HSE06 + Boltzmann transport with a constant mean free path gives TiReSi (space group P-62m) (r2SCAN structure) (remark: the same calculation in r2SCAN missed its lab check; so anisotropic that a polycrystal's value can lie far from the mean) an ordinary weak-field Hall coefficient at 295 K (negative if electron-like) (field along a) of 11.6 ×10⁻¹⁰ m³/C, an ordinary weak-field Hall coefficient at 295 K (negative if electron-like) (field along c) of 11.2 ×10⁻¹⁰ m³/C and an ordinary weak-field Hall coefficient at 295 K (negative if electron-like) (averaged over directions) of 11.4 ×10⁻¹⁰ m³/C.
ωB97M-V//ωB97X-D3(BJ) predicts that the gas-phase dissociation GaMe(OH)2 → Ga(OH)2 + CH3 (remark: not checked against measurements) has a bond dissociation energy at 0 K of 3.25 eV.
transition-state theory on optB88-vdW//r²SCAN+rVV10 predicts that the reaction O-H* + WCl5 → O-WCl4* + HCl on amorphous HfO2 surface bearing 6.7 OH groups per nm² (1.19 nm² cell, gas at 10 Pa) (remark: r2SCAN+rVV10 missed its lab check on sticking probabilities; a higher saddle may lie on the way; includes a rearrangement of the surface; one patch of a glass that a learned potential made; other bonds change too; the saddle may be that of another motion; with estimated vibrations) has a Arrhenius activation energy of the reaction from the adsorbed state (250 °C) of 0.75 eV and a log10 of the rate constant of the reaction from the adsorbed state in s⁻¹ (250 °C) of 4.7.
CCSD(T)//PBE0-D3(BJ) predicts that the gas-phase reaction Si2H6 → SiH2 + SiH4 has a reaction enthalpy at 298 K of 221.7 kJ/mol.
rev-vdW-DF2//r²SCAN+rVV10 predicts that the reaction O-SiH2I* + H → O-SiH2* + HI (ligand's removal by a hydrogen atom; following O-H* + SiH2I2 → O-SiH2I* + HI; the grafted Si is bonded to one O of the surface) on OH-terminated α-cristobalite SiO2(101) with 4.9 OH nm⁻² as single silanols (1.63 nm² cell) (remark: not checked against measurements) has a reaction energy (from the separated reactants to the separated products) of 0.21 eV.
ωB97M-V//r²SCAN+rVV10 predicts that the reaction Cl* → Cl(g) (desorption of a radical) at a surface C atom at a step's edge on otherwise H-covered 4H-SiC(0001) with bilayer steps (a neighbouring C bears H, 2.62 nm² cell) (remark: not checked against measurements) has a desorption energy of 3.40 eV.
optB88-vdW//rev-vdW-DF2 predicts that the reaction H2* + Cl* → HCl* + H* on Mo/Si-terminated tetragonal MoSi2(110) (remark: not checked against measurements) has a reaction energy (each species adsorbed separately) of 1.33 eV.
r²SCAN+rVV10 with HSE06 band edges predicts that substitutional boron on the tellurium site in rhombohedral Bi2Te3 (space group R-3m) (on the 6c site with 3 Bi + 2 Te neighbours at a mean 3.36 Å, in the growth that favours it most, with chemical potentials relative to the elements of 0 eV for B and -0.45 eV for Te) (remark: not checked against measurements) has a formation energy with Fermi level at valence band top (charge +3) of 2.52 eV, a formation energy with Fermi level at valence band top (charge +2) of 3.10 eV, a formation energy with Fermi level at valence band top (charge +1) of 3.53 eV, a formation energy with Fermi level at valence band top (charge -1) of 3.94 eV, a formation energy with Fermi level at valence band top (charge -2) of 4.57 eV and a formation energy with Fermi level at valence band top (charge -3) of 5.51 eV.
r²SCAN+rVV10//rev-vdW-DF2 gives TaBr5 adsorbed on the Al-terminated Al3Ta(110) surface pre-covered by 7.2 Br nm⁻² (1.4 nm² cell) (remark: the same calculation in rev-vdW-DF2 missed its lab check on clean surfaces; the surface itself rearranges; may include a further rebuilding of the surface; it binds differently on the clean surface) a change in adsorption energy from the clean surface (positive if weaker) of 2.12 eV.
B3LYP-D4/C-PCM gives the second transition state of Si-O bond rupture in the wet etching of SiO2 by aqueous HF2⁻ (cluster model Si(OH)3-OSiH3) (3 further explicit waters, etchant at 1 mol/L, associative path; at this point: Si-O breaks and H transfer) a Si-O distance (bond to the leaving group) of 2.255 Å and a magnitude of the imaginary frequency of 152 cm-1.
harmonic transition-state theory on rev-vdW-DF2 gives scission of PtF3* into PtF2* and F* on the (011) face of PtSi terminated by Si (axes b < a < c) (remark: this method missed its lab check on barriers) a log10 of the forward rate constant in s⁻¹ (200 °C) of 12.7, a log10 of the forward rate constant in s⁻¹ (300 °C) of 12.7, a log10 of the forward rate constant in s⁻¹ (400 °C) of 12.7 and a log10 of the backward rate constant in s⁻¹ (300 °C, per site at unit coverages) of 2.1.
r²SCAN on HSE06 geometries gives substitutional iron on the indium site in c-In2O3 (charge +1, spin 2, on the In site with 6 O at a mean 2.19 Å, about C2 symmetry, nucleus: In with 6 O at 2.12 to 2.29 Å, 3.33 Å from the atom with the most spin, mean of 2 alike) a net spin on the atom (in its Voronoi cell) of 0.005 electrons.
r²SCAN+rVV10 predicts that the removal of one surface atom as TiF4(g) on HF/anatase-TiO2(101) (coverage 3.4 nm⁻², clean starting surface) (1.16 nm² cell) (remark: not checked against measurements; a rebuilt layer, which a real surface needn't reach; an upper bound) has a removal energy (at the easiest site found, with any ligands taken from the surface) of 5.29 eV.
transition-state theory on r²SCAN+rVV10 predicts that the reaction Al (second layer) + Si (top layer) → Al (top layer) + Si (second layer) (direct exchange between the top two layers; the two bonded atoms swap places directly, with no adatom or vacancy to help) on clean Si(001)-2×1, strained by +3.0% in its plane (2.51 nm² cell) (remark: not checked against measurements; a bare dimer is flat rather than buckled in some state; its electronic state is in doubt; on this stretched face a flat dimer may be lower) has a log10 of the rate constant of crossing the barrier in s⁻¹ (from an intermediate, 400 °C) of -0.2, a log10 of the rate constant of crossing the barrier in s⁻¹ (from an intermediate, 600 °C) of 2.9, a log10 of the rate constant of crossing the barrier in s⁻¹ (from an intermediate, 800 °C) of 4.9 and a log10 of the rate constant of crossing the barrier in s⁻¹ (from an intermediate, 1000 °C) of 6.3.
PBEsol on r²SCAN+rVV10 geometries gives a Pca2_1 Hf0.5Zr0.5O2(111) ferroelectric capacitor with Ni(111) electrodes under short-circuit boundary conditions (6 cation planes thick, ordered alloy, fcc Ni strained to fit the film, abrupt single-domain model, polarization counted from cubic fluorite) (remark: the same calculation in r2SCAN+rVV10 missed its lab check; includes any change in the interface's bonding) a change in the electron barrier on polarization switching (pointing away from the electrode minus toward it) of -0.05 eV.
HSE06 hybrid DFT gives O vacancy with added N near the amorphous SiO2/amorphous InGaZnO4 interface (0.3 Å into the amorphous SiO2 from interface 1) (remark: one site in one model; the passivant doesn't stay bonded at the defect; its depth differs with its charge) a net spin moment (charge state +4) of 1 μB, a length of the N atom's shortest bond, to O (charge state +4) of 1.139 Å, an intrinsic atomic orbital (IAO) charge of the N atom (charge state +4) of 0.14 e and a largest Hirshfeld spin of one atom, on N (charge state +4) of 0.51 μB.
HISS predicts that a Si vacancy near the interface of SiO2 on Si(001) under 1.5% biaxial tension (2.1 Å into the Si from interface 1, at a site bonded to 4 Si) (remark: one site in one model; the defect moves or rebonds away from this site; includes a wider rearrangement of the stack; the same calculation in HSE06 missed its lab check) has a transition level above valence band of Si (+2/0) of 0.33 eV.
harmonic transition-state theory on rev-vdW-DF2 gives scission of surface-bound CCHC(O)CHCCHC into surface-bound CCHCCHCO and CHC on Ru(0001) (remark: this method missed its lab check on barriers) a log10 of the forward rate constant in s⁻¹ (200 °C) of 1.9, a log10 of the forward rate constant in s⁻¹ (300 °C) of 4.0, a log10 of the forward rate constant in s⁻¹ (400 °C) of 5.4 and a log10 of the backward rate constant in s⁻¹ (300 °C, per site at unit coverages) of 3.7.
ωB97M-V//ωB97X-D3(BJ) predicts that the gas-phase ion-pair formation e⁻ + AlCl(NMe2)2 → Al(NMe2)2⁺ + Cl⁻ + e⁻ (remark: not checked against measurements) has a thermochemical threshold energy at 0 K of 7.92 eV.
TASK predicts that V_O defect in the interface region of a-Al2O3 on a-InGa3Zn2O8 (2.4 Å into the amorphous InGa3Zn2O8 from interface 1, at a site bonded to 2 Ga + 2 Zn) (remark: one site in one model; shallow levels aren't counted; includes a wider rearrangement of the stack; a lower structure may be missing) has a stable charge with the Fermi level at the VBM of amorphous InGa3Zn2O8 of 2 e and a stable charge with the Fermi level at the CBM of amorphous InGa3Zn2O8 of 0.00 e.
r²SCAN+rVV10 predicts that InMe3 adsorbed on hydroxylated wurtzite ZnO(0001), with 5.6 bridging OH per nm² (coverage 0.92 per nm², intact) (remark: the slab has an unscreened polarization field; at best metastable, as a reacted form is lower in r2SCAN+rVV10; a bond of the surface opens) has a deformation energy of the surface of 0.65 eV, a deformation energy of the adsorbate of 0.38 eV, an interaction energy of the deformed adsorbate and surface of -2.55 eV and a nonlocal dispersion term of the adsorption energy of -0.41 eV.
r²SCAN-D4//PBE0-D3(BJ) gives the gas-phase reaction HfEt(NMe2)3 → HfH(NMe2)3 + C2H4 (remark: not checked against measurements) an activation enthalpy at 298 K (one step) of 137.4 kJ/mol.
HSE06 on r²SCAN geometries predicts that an O atom (bonded to 1 In and 2 Ga; 3.47 Å from the defect) at an O vacancy holding one H (charge -1; as H on metal; the missing O was bonded to 2 In and 1 Zn; nearest metals In at 1.6 Å, In at 1.8 Å, Zn at 2.2 Å, Zn at 2.6 Å and In at 3.4 Å) in a-InGaZnO4 (low density, 5.24 g/cc) (remark: such values missed their lab check; a learned potential made the glass; metals trap two of the electrons, and in HSE06 such forms are almost never as stable as charge +1) has a quadrupole coupling C_Q of ¹⁷O of 4.74 MHz.
rev-vdW-DF2 gives the carbon-depositing step CH3C* → CH3* + C* on aluminum-terminated Al3Ti(110) (remark: not checked against measurements) a reaction energy (each species adsorbed separately) of 0.75 eV.
optB88-vdW//rev-vdW-DF2 gives *IrF6 → *IrF5 + *F on NH*-precovered Ir(111), 5.8 NH* nm⁻² (1.03 nm² cell) (remark: the same calculation in rev-vdW-DF2 missed its lab check on clean surfaces' barriers; the layer rearranges into a higher form than its reference, and a lower one may exist) an activation barrier from the adsorbed reactant of 0.54 eV, an energy of the transition state relative to the gas-phase reactant of -2.99 eV and an energy of the transition state less that on the clean surface, both relative to the gas of -0.64 eV.
PBE0-D3(BJ) predicts that the gas-phase reaction WOBr4 + SiH4 → W(O)HBr3 + SiH3Br has a magnitude of the transition state's imaginary frequency of 160 cm-1, a Si-H distance in the transition state (breaking bond) of 1.665 Å, a W-Br distance in the transition state (breaking bond) of 2.747 Å, a W-H distance in the transition state (forming bond) of 1.804 Å and a Br-Si distance in the transition state (forming bond) of 2.651 Å.
r²SCAN + T-matrix and Boltzmann transport gives substitutional silicon on the beryllium site in bromellite (BeO) (neutral, 1e20 defects/cm³) (remark: this method missed its lab check) a lattice thermal conductivity at 300 K (perpendicular to c) of 120 W/(m K) and a lattice thermal conductivity at 300 K (along c) of 133 W/(m K).
r2SCAN meta-GGA predicts that Si3Ge (space group P-4m2) in which As replaces 2.08% of the Ge atoms (2.5×10²⁰ cm⁻³) (ordered alloy, periodic array of neutral dopants, at the undoped r2SCAN lattice, no spin-orbit coupling) (remark: not checked against measurements) has a band velocity relative to the undoped band's (corrected for the array's band folding, at the Fermi surface) of 1, a spectral weight kept by the unfolded band (at the Fermi surface) of 94 %, a share of the band on As (at the Fermi surface) of 3.2 % and a share of the band on the replaced atom before doping (at the Fermi surface) of 0.9 %.
ωB97M-V/C-PCM//B3LYP-D4 predicts that the aqueous cleavage of the Si-H bond of SiF3-H by OH⁻ (3 further explicit waters, etchant at 1 mol/L, associative path) (remark: this method missed its lab check; the change with temperature is unreliable) has a log10 of the Eyring rate per bond in s⁻¹ (80 °C, 1 mol/L of etchant) of -3.7.
harmonic transition-state theory on optB88-vdW//rev-vdW-DF2 gives the surface reaction CH2C(O)CHC(CH2)O(ads) + O(ads) → CH2C(O)CHC(CH)O(ads) + OH(ads) on Mo(321) (remark: the same calculation in rev-vdW-DF2 missed its lab check on barriers) a log10 of the forward rate constant in s⁻¹ (200 °C, per site at unit coverages) of 0.2, a log10 of the forward rate constant in s⁻¹ (300 °C, per site at unit coverages) of 2.4, a log10 of the forward rate constant in s⁻¹ (400 °C, per site at unit coverages) of 4.0 and a log10 of the backward rate constant in s⁻¹ (300 °C, per site at unit coverages) of 3.0.
r²SCAN molecular dynamics gives the recoil ejection of WCl from the surface of clean W(110) surface after addition of 4.7 Cl/nm² (kick along the outward normal to the group WCl as a whole with ligands that it shared with its neighbours, which has 10 W-W, 1 W-Cl and 2 Cl-W bonds to the surface and whose W lies 1.83 Å below the highest atom, 0.85 nm² cell at 0 K) (remark: not checked against measurements) an outward kinetic energy left to the WCl once it has escaped (estimated after a recoil of 13.84 eV) of 0.68 eV and an outward kinetic energy left to the WCl once it has escaped (estimated after a recoil of 14.78 eV) of 1.71 eV.
rev-vdW-DF2 predicts that the reaction HCl* → Cl* + H* on Si-terminated ZrSi2(021) (axes c < a < b) (remark: the saddle is mainly another motion than the bond's breaking) has a Cl-H distance in the transition state (breaking bond) of 1.30 Å, a magnitude of the transition state's imaginary frequency (rigid slab) of 155 cm-1 and a net Bader charge on the adsorbate in the transition state of -0.04 e.